Calculated properties

Calculations on the (010) face of Ca2NiCuSn4 (Amm2) (film 4.4 angstroms in thickness) with BEEF-vdW yield an electron work function of 3.68 eV.
With MS0, we obtain for the (100) surface of Ag3Sn (I4/mmm) (4.2 Å film) (remark: doubtful: the k-mesh, or the interpolation on it, may be too coarse) an electron work function of 4.25 eV.
Calculations on the (110) face of Ti3MoRh2 (P4/mmm) (film 8.8 angstroms in thickness) with vdW-DF3-opt1 yield an electron work function of 4.50 eV.
Calculations on the (11-20) face of V3Mo2 (R-3m) (film 8.5 angstroms in thickness) with r2SCAN+SOC yield an electron work function of 4.66 eV.
With PBEsol, we obtain for a (100)-oriented slab of BaFeSi3 (film thickness ~8 Å, plane indexed on the ordered lattice, Cu replacing the outermost Fe atoms) an electron work function of 3.35 eV.
Calculations on the (100) face of CaCo4In6 (I-42m) (film 9.9 angstroms in thickness) with HSE06 yield an electron work function of 3.96 eV.
Calculations on a (11-20) film of Zr3C (about 8 Å thick) with vdW-DF3-opt2 yield an electron work function of 3.43 eV.
With r2SCAN+D3(BJ), we obtain for a freestanding sheet of 1T-tantalum carbosulfide (2-layer stack) an electron work function of 5.50 eV.
With GAM, we obtain for the (10-10) surface of ScPt3Al2 (P63/mmc) (11.1 Å film) an electron work function of 4.23 eV.
With HISS, we obtain for the (101) surface of Mn3B2 (P4/mbm) (7.7 Å film) (remark: doubtful) an electron work function of 4.10 eV.
Calculations on the (010) face of AuAsTe (Cm) (film 10.0 angstroms in thickness) with mBEEF yield an electron work function of 4.96 eV.
With HSE06, we obtain for the (101) surface of ZrRh5Al4 (P4/mmm) (8.7 Å film) an electron work function of 3.68 eV.
With r²SCAN, we obtain for the (010) face of Ba2Ag (Pnma) (film 4.8 angstroms in thickness) an electron work function of 2.27 eV.
With r2SCAN+SOC, we obtain for the (11-20) face of PtSbSe (P3m1) (film 15.5 angstroms in thickness) an electron work function of 5.00 eV.
Calculations on the (100) face of Y3CuO (Cmcm) (film 3.6 angstroms in thickness) with r2SCAN+D3(BJ)-ATM yield an electron work function of 2.86 eV.
Calculations on the (110) face of Hf6N5 (C2/m) (film 4.6 angstroms in thickness) with SOGGA yield an electron work function of 3.60 eV.
Calculations on the (10-10) face of HfPdIn (P-62m) (film 19.7 angstroms in thickness) with r²SCAN yield an electron work function of 4.25 eV.
With PBEsol, we obtain for the (11-20) face of VCo2NiSi5 (P3m1) (film 7.5 angstroms in thickness) an electron work function of 4.82 eV.
With HSE06, we obtain for the (311) surface of Ni3In (Pm-3m) (5.6 Å film) (remark: doubtful) an electron work function of 4.06 eV.
Calculations on a (10-10) film of Ca2Cu3 (about 11 Å thick, with Eu for the outermost Ca) with PBEsol yield an electron work function of 2.95 eV.
With r²SCAN, we obtain for the (001) face of Ta2Pt4Ni3 (C2/m) (film 7.5 angstroms in thickness) an electron work function of 4.87 eV.
With LDA, we obtain for a (110)-oriented slab of HfAgCuIn (around 14 Å in thickness) an electron work function of 4.64 eV.
With PBEsol, we obtain for the (11-20) face of V2GaC (R3m) (film 4.3 angstroms in thickness) an electron work function of 4.17 eV.
With PBEsol, we obtain for a (10-11)-oriented slab of Co2PdNi2 (approximately 9 Å thick, indexed in the unit cell of the ordered structure) an electron work function of 4.80 eV.